First-principles data

BAl<sub>2</sub>N<sub>3</sub> (space group P3m1) by GW (G₀W₀@PBE) -> computed smallest direct gap 5.511 eV